PBEsol predicts that Ca$_5$PdAg$_4$ in P4/mmm has a C$_{33}$ of 60.43 GPa, a C$_{44}$ of 24.26 GPa, a Hill-averaged Poisson ratio of 0.307, a v$_L$ (polycrystal) of 3.696 km s⁻¹, a speed of sound (shear waves, polycrystal) of 1.950 km s⁻¹ and a Debye temperature from elastic constants of 226.8 K.